Calculated properties

gaseous ZrCpMe3, name: (cyclopentadienyl)trimethylzirconium / ωB97M-V without VV10//ωB97X-D3(BJ) (remark: not checked against measurements) / static isotropic electronic polarizability α_iso: 20.1 Å^3
Cu₂O(100) with 5.6 bridging OH/nm² (model of native copper oxide), reaction [C5H7O2]* + MoCl5 → Cl* + [C5H7O2]MoCl4* at a full inhibitor layer of acetylacetone (enol) (bound by Hacac + OH* → C5H7O2* + H2O; 2.8 per nm²), less one molecule per cell,, in-plane cell area 1.43 nm² / rev-vdW-DF2//r2SCAN+rVV10 (remark: not checked against measurements; its electronic state is in doubt; other bonds change too) / ΔE_rxn (separated reactants → adsorbed products): -1.04 eV
the hcp Ru(0001) / 12.3 B atoms per nm² / hcp Ru(0001) junction, listed from the bottom up, close-packed rows parallel / RPBE (remark: the same calculation in r2SCAN missed its lab check; an idealized interface; the parted faces rebuild) / work of separation W_sep at the weakest plane: 4.63 J/m²
NbSi₂ (niobium disilicide) (space group P6₂22) / RPBE + defect scattering theory (remark: not checked against measurements; this defect holds the excess only above a site fraction of about 3e-13 at 400 °C) / residual resistivity per at.% excess Nb in the dilute limit, with Nb_Si antisite defects: 57.7 uOhm cm